## pseudomorphic Si0.5Ge0.5 on Si(001), Si atom (bonded to 2 Si at 2.37 to 2.50 Å and 1 Ge at 2.41 Å; 1.9 Å from the defect's centre; 3.5 Å into the Si0.5Ge0.5 from the interface) at a Si vacancy (charge -1; spin moment 1 μB; 4.9 Å into the Si0.5Ge0.5 from the interface) in a stack
DFT-HSE06 results
remark: one small model of the interface
intrinsic-atomic-orbital (IAO) charge of Si (ground state): 0.04 e

## SiO2/4H-SiC structure (polar faces) after nitridation, Si atom (bonded to 1 H at 1.48 Å and 3 C at 1.88 Å; bonded to the added H; 0.8 Å into the 4H-SiC from the interface at the Si face (0001) of 4H-SiC) at an O vacancy with added 2 H (charge +2; 1.3 Å into the amorphous SiO2 from the interface at the Si face (0001) of 4H-SiC) in a stack
DFT-HSE06 results
remark: one small model of the interface
intrinsic-atomic-orbital (IAO) charge of Si (ground state): 0.93 e